DFT results

We ran DFT-r2SCAN on an ordered alloy with B on 1 of 16 Si sites in Si in Fd-3m (neutral Si15B cell of symmetry F-43m, in tension along [111], other stresses relaxed) and found that its strain energy (at 15% tensile strain) is 202.4 meV/atom, its strain energy (at 16.2% tensile strain) is 232.3 meV/atom, its strain energy (at 17.5% tensile strain) is 262.4 meV/atom, its strain energy (at 18.8% tensile strain) is 292.0 meV/atom and its strain energy (at 20% tensile strain) is 320.6 meV/atom.